Computed values

reaction Ta((CH3)3CN)(N(CH3)2)* → Ta(N(CH3)2)* + (CH3)3CN* on Al-terminated Al3Ta(110) precovered with 17.2 Al per nm², 1.4 nm² cell by RPBE//rev-vdW-DF2 (remark: the surface itself rearranges; the barrier may be too high, as the path starts above the reactants' lowest state; the saddle has no imaginary mode on a rigid slab; a lower path, on which other bonds change too, may exist) -> forward barrier Ea,fwd, referenced to the adsorbed reactant 0.75 eV
reaction Co(acac)2* → Co(CH3C(O)CHC(CH2)O)(acac)* + H* on Co/Si-terminated CoSi(100) precovered with 1.9 acac per nm², 1.56 nm² cell, acac: acetylacetonate by RPBE//rev-vdW-DF2 (remark: the reactant is unbound in this method, so this means little) -> forward barrier Ea,fwd, referenced to the adsorbed reactant 2.47 eV
Al(CH₃)Cl₂* dissociation to AlCl₂* + CH₃* on NiAl(100)-Al by RPBE//rev-vdW-DF2 -> forward barrier Ea,fwd, referenced to the adsorbed reactant 0.64 eV, apparent activation energy relative to the gas-phase reactant -1.07 eV
the reaction Ru(tmm)(CO)3* → Ru(CO)3* + tmm* on Al-terminated RuAl(100) precovered with 5.0 C2H5 per nm², 1.61 nm² cell, tmm: trimethylenemethane by RPBE//rev-vdW-DF2 (remark: DFT didn't follow the whole path; the reactant is unbound in this method, so this means little) -> forward barrier Ea,fwd, referenced to the adsorbed reactant 4.00 eV
loss of one H atom from adsorbed CH₃CHCH₂ to the surface, forming CH₃CCH₂* and H*, on Al-terminated Ni₂Al₃(101̄1) by optB88-vdW//rev-vdW-DF2 (remark: the same calculation in rev-vdW-DF2 missed its lab check) -> forward barrier Ea,fwd, referenced to the adsorbed reactant 1.24 eV, apparent activation energy relative to the gas-phase reactant -0.40 eV
Si₂H₆(ad) → SiH₃SiH₂(ad) + H(ad) on Ni/Si-terminated NiSi(111) precovered with CO at 8.6 × 10¹⁴ cm⁻², 1.16 nm² cell by RPBE//rev-vdW-DF2 (remark: the surface itself rearranges; the layer rearranges into a higher form than its reference, and a lower one may exist; the reactant is unbound in this method, so this means little) -> forward barrier Ea,fwd, referenced to the adsorbed reactant 1.54 eV
reaction O2* → 2 O* on Al/Cu-terminated θ-CuAl2(101) by RPBE//rev-vdW-DF2 (remark: it probably has a faster way to split) -> forward barrier Ea,fwd, referenced to the adsorbed reactant 0.07 eV, apparent activation energy relative to the gas-phase reactant -2.27 eV
the reaction AlH3(N(CH3)3)* → AlH3* + N(CH3)3* on Ir(111) precovered with 1.9 hfac per nm², 1.61 nm² cell, hfac: hexafluoroacetylacetonate by r2SCAN+rVV10//rev-vdW-DF2 (remark: the same calculation in rev-vdW-DF2 missed its lab check on clean surfaces' barriers; it may split as it lands; the barrier may be too high, as the path starts above the reactants' lowest state; only an estimate, as no saddle converged; further bonds break past the saddle) -> forward barrier Ea,fwd, referenced to the adsorbed reactant 2.53 eV
CH₃OH(ads) → CH₃(ads) + OH(ads) on mixed-terminated (Hf/N) HfN(100) by r2SCAN+rVV10//rev-vdW-DF2 (remark: the same calculation in rev-vdW-DF2 missed its lab check) -> forward barrier Ea,fwd, referenced to the adsorbed reactant 0.81 eV, apparent activation energy relative to the gas-phase reactant -0.22 eV
elementary step CH₃CH₂OH* ⟶ CH₃CH₂O* + H* on a Rh(111) surface precovered with hexafluoroacetylacetonate at 1.3 nm⁻², 1.57 nm² cell, hfac: hexafluoroacetylacetonate by RPBE//rev-vdW-DF2 -> forward barrier Ea,fwd, referenced to the adsorbed reactant 1.25 eV, Ea,rev (from separately adsorbed products) 1.17 eV
reaction AlH3(N(CH3)3)* → AlH2(N(CH3)3)* + H* on Al/Sc-terminated Al3Sc(111) precovered with 5.2 I per nm², 1.16 nm² cell by r2SCAN+rVV10//rev-vdW-DF2 (remark: the same calculation in rev-vdW-DF2 missed its lab check on clean surfaces' barriers; the layer rearranges into a higher form than its reference, and a lower one may exist) -> forward barrier Ea,fwd, referenced to the adsorbed reactant 0.15 eV
the reaction Co(tmeda)Cl2* → CoCl2* + tmeda* on Si-terminated CoSi2(111) precovered with 8.1 H per nm², 1.49 nm² cell, tmeda: tetramethylethylenediamine by rev-vdW-DF2 (remark: this method missed its lab check on clean surfaces' barriers; an adsorbed state may be short-lived; it may split as it lands; the layer has a lower arrangement that the search missed) -> forward barrier Ea,fwd, referenced to the adsorbed reactant 0.70 eV